compound, symmetry, functional, result
TaTiSi₄, "Amm2, orthorhombic", PBE, density 6.431 g/cc; average nearest-neighbor distance ⟨dNN⟩ 2.520 Å; a-axis length 3.591 Å; cell parameter along the b axis 3.558 Å; length of lattice vector c 13.79 Å; average distance from the Ta site to its 10 nearest neighbors 2.722 Å
NbZnNa₂O₄, "P6̄m2, hexagonal", PBE, density 3.884 g/cc; average nearest-neighbor distance ⟨dNN⟩ 2.034 Å; a-axis length 3.547 Å; length of lattice vector c 10.52 Å; average distance from the Nb site to its 2 nearest neighbors 1.896 Å